Computed values

Q: What does LDA on r2SCAN+rVV10 geometries give for a free-standing (001) film of 6 cation layers cut from monoclinic (P21/c) HfO2 (2×1 cell, bare, doped with 1 Ce for Hf per 53 Å² cell, dopants in the second cation layer) (remark: the same calculation in r2SCAN+rVV10 missed its lab check)?
A: The Ce segregation energy relative to the film centre, negative when favourable is -0.132 eV per Ce.

Task: estimate the PBEsol on r2SCAN+rVV10 geometries result for a free-standing ZrO2 slab (parent phase: monoclinic P21/c, orientation: (-111), cation layers: 6) (bare, doped with 1 Ce for Zr per 44 Å² cell, dopants in the outermost cation layer) (remark: the same calculation in r2SCAN+rVV10 missed its lab check).
Answer: Ce segregation energy relative to the film centre, negative when favourable -0.873 eV per Ce

Q: What does one-shot HSE06 on r2SCAN+rVV10 orbitals and geometries give for a free-standing (100) film of 6 cation layers cut from polar orthorhombic (Pca21) Hf0.5Zr0.5O2 (polar axis c, Hf and Zr in alternate planes, 1×2 cell, bare, doped with 1 Ce for Hf per 51 Å² cell, dopants in the outermost cation layer at the face with the lower vacuum level before doping) (remark: the same calculation in r2SCAN+rVV10 missed its lab check; the doped film is only metastable; includes a lasting rearrangement of the host)?
A: The Ce segregation energy relative to the film centre, negative when favourable is -0.891 eV per Ce.